Calculated properties

Sc₃Se₂S (space group Cmcm) was studied in DFT (PBEsol), where its average DOS within approximately ±0.4 eV of the Fermi level equals 0.655 states/eV per atom, its polycrystalline shear modulus in the Voigt-Reuss-Hill approximation equals 55.95 GPa, its modulus of elasticity (Hill average) equals 140.4 GPa, its highest Γ-point phonon frequency of the simulation cell equals 294.1 cm⁻¹, its energy of mixing ΔE_mix (reference states: ScS and ScSe, both in space group P63/mmc) equals 9.371 meV/atom and its ν (Hill average) equals 0.255. Within DFT (PBEsol), La₂CuAuZn₄Ge₂ (space group Amm2) is found to have an average DOS within approximately ±0.4 eV of the Fermi level of 0.400 states/eV per atom, a highest Γ-point phonon frequency of the simulation cell of 250.7 cm⁻¹ and an energy of mixing ΔE_mix (reference states: LaAuZn₂Ge and LaCuZn₂Ge, both in space group I4mm) of -2.487 meV/atom. Within DFT (r2SCAN), Ti₇MnGe₄ (space group C2/m) is found to have an average DOS within approximately ±0.4 eV of the Fermi level of 0.694 states/eV per atom and a highest Γ-point phonon frequency of the simulation cell of 370.4 cm⁻¹. Zr5VN6 (space group P-3m1) was studied in DFT (r2SCAN) (remark: not the ground state; doubtful), where its average DOS within approximately ±0.4 eV of the Fermi level equals 0.459 states/eV per atom. Within DFT (PBEsol), Bi₅SbAs₃Se₃ (space group Cm) is found to have an average DOS within approximately ±0.4 eV of the Fermi level of 0.456 states/eV per atom, a highest Γ-point phonon frequency of the simulation cell of 149.5 cm⁻¹ and an energy of mixing ΔE_mix (reference states: Bi₂AsSe and Sb₂AsSe, both in space group R-3m) of 1.639 meV/atom. Within DFT (PBEsol), VIrRhZn (space group Imm2) is found to have an average DOS within approximately ±0.4 eV of the Fermi level of 0.653 states/eV per atom and a highest Γ-point phonon frequency of the simulation cell of 244.4 cm⁻¹. Within r²SCAN+rVV10, Ta₄Se₃S₅ (space group P3m1) is found to have an average DOS within approximately ±0.4 eV of the Fermi level of 0.455 states/eV per atom. Ni₉In₂Sb (space group P-3m1) was studied in DFT (LDA), where its average DOS within approximately ±0.4 eV of the Fermi level equals 1.097 states/eV per atom and its largest local magnetic moment (spin contribution) equals 0.000 μ_B. Zr₃Ti₃AgIn (space group R3) was studied in DFT (LDA), where its average DOS within approximately ±0.4 eV of the Fermi level equals 1.049 states/eV per atom. Within SOGGA, PbGe₅ (space group P-4m2) is found to have an average DOS within approximately ±0.4 eV of the Fermi level of 0.144 states/eV per atom. Within DFT (r2SCAN), TaAl₂ (space group P4/mmm) is found to have an average DOS within approximately ±0.4 eV of the Fermi level of 0.560 states/eV per atom and a highest Γ-point phonon frequency of the simulation cell of 356.4 cm⁻¹. Within LAK, YMnCoGe₂ (space group F222) is found to have an average DOS within approximately ±0.4 eV of the Fermi level of 0.439 states/eV per atom, a DOS spin polarization near EF of -24.31 % and a largest local magnetic moment (spin contribution) of 3.637 μ_B. Within DFT (LDA), Nb₃CN₂ (space group Amm2) is found to have an average DOS within approximately ±0.4 eV of the Fermi level of 0.288 states/eV per atom. Within r²SCAN+SOC, CaHf₂Ir₂ (space group Fmmm) is found to have an average DOS within approximately ±0.4 eV of the Fermi level of 0.563 states/eV per atom. Al₆N₄PAs (space group P3m1) was studied in r²SCAN+D4, where its average DOS within approximately ±0.4 eV of the Fermi level equals 0.078 states/eV per atom. Within hybrid DFT (HSE06), Re₃N (space group P-6m2) is found to have an average DOS within approximately ±0.4 eV of the Fermi level of 0.346 states/eV per atom. Within r²SCAN+SOC, SrPd₃PtAg (space group R3m) is found to have an average DOS within approximately ±0.4 eV of the Fermi level of 0.577 states/eV per atom and an energy of mixing ΔE_mix (reference states: SrPd₄Ag and SrPt₄Ag, both in space group F-43m) of -1.201 meV/atom. HfTi₄ZrN₆ (space group P4/mmm) was studied in DFT (r2SCAN), where its average DOS within approximately ±0.4 eV of the Fermi level equals 0.377 states/eV per atom. Within hybrid DFT (HSE06), CoPd₃Si₈ (space group Cmmm) is found to have an average DOS within approximately ±0.4 eV of the Fermi level of 0.165 states/eV per atom, a polycrystalline shear modulus in the Voigt-Reuss-Hill approximation of 31.72 GPa, a modulus of elasticity (Hill average) of 89.08 GPa, a ν (Hill average) of 0.404, a longitudinal sound speed in the polycrystalline material of 5.908 km s⁻¹ and a S-wave velocity of the polycrystalline material of 2.369 km s⁻¹. NbS2 (space group R-3m) was studied in BEEF-vdW, where its average DOS within approximately ±0.4 eV of the Fermi level equals 0.536 states/eV per atom. MgCoSb (space group F-43m) was studied in DFT (r2SCAN), where its average DOS within approximately ±0.4 eV of the Fermi level equals 0.872 states/eV per atom. TiNbSi4 (space group P-1) was studied in DFT (PBEsol), where its average DOS within approximately ±0.4 eV of the Fermi level equals 0.422 states/eV per atom, its polycrystalline shear modulus in the Voigt-Reuss-Hill approximation equals 100.0 GPa, its modulus of elasticity (Hill average) equals 246.7 GPa, its highest Γ-point phonon frequency of the simulation cell equals 453.6 cm⁻¹, its energy of mixing ΔE_mix (reference states: NbSi₂ and TiSi₂, both in space group Cmcm) equals 4.174 meV/atom and its ν (Hill average) equals 0.233. PtNiCuRu (space group Pmmm) was studied in DFT (r2SCAN), where its average DOS within approximately ±0.4 eV of the Fermi level equals 1.424 states/eV per atom and its highest Γ-point phonon frequency of the simulation cell equals 278.2 cm⁻¹. Within DFT (PBEsol), Sc₉Hf₂Zr (space group Immm) is found to have an average DOS within approximately ±0.4 eV of the Fermi level of 1.476 states/eV per atom.